Simulation summary

Task: estimate the DFT (r2SCAN) result for tetragonal Sn2SiGe3 in #119.
Answer: lattice parameter a 4.184 Å and lattice constant c 17.87 Å

Q: What does DFT (r2SCAN) give for Se substituting for P in V3P in Pm-3n (1 in 8)?
A: The lattice parameter a is 4.611 Å, the mean dopant-site bond length (CN = 12) is 2.610 Å and the change in average atomic volume is 0.741 %.